1. SnGe5N8 (space group Pm, no. 6), under biaxial strain of -3.6% in the (001) plane, other dimensions fixed: PET-MAD-S 1.6 (machine-learned potential) E_strained − E_unstrained 39.42 meV atom⁻¹, half-trace of the in-plane stress tensor (compression negative) -14.33 GPa